First-principles data

- hexagonal gallium(III) nitride, N_{i}-H_{i} associate, charge +1, spin 1/2, about C1 symmetry, nucleus: Ga with 4 N at 1.89 to 1.97 Å, 2.74 Å from the atom with the most spin: PBEsol on HSE06 geometries ⁶⁹Ga nuclear quadrupole coupling eQV_zz/h 43.9 MHz, ∫(ρ↑ − ρ↓) dV over the atom's Voronoi cell 0.025 electrons